Computed values

compound & system & method & remark & ¹⁷O QCC (C_Q) [MHz] & quadrupolar asymmetry \\
\hline
InGaZnO₄ (amorphous) & O atom (neighbours Ga at 1.89 Å (which has 4 O), In at 2.05 Å (5 O), In at 2.22 Å (5 O); 1.94 Å from the defect) at an O vacancy holding one H (charge -1; as H on metal; the missing O was bonded to 2 In and 1 Ga; nearest metals Ga at 2.1 Å, Ga at 2.3 Å, In at 2.6 Å, In at 2.8 Å and In at 3.5 Å) & LAK on r2SCAN geometries & such values missed their lab check; a learned potential made the glass; it may ionize in a larger cell; metals trap two of the electrons, and in HSE06 such forms are almost never as stable as charge +1 & 4.41 & 0.29 \\